DFT results

Formula, Symmetry, Functional, Calculated minimum direct band gap [eV]
AlInSb2, I-42d, r²SCAN+rVV10, 1.09
H6NaSrY, P3, hybrid DFT (HSE06), 4.73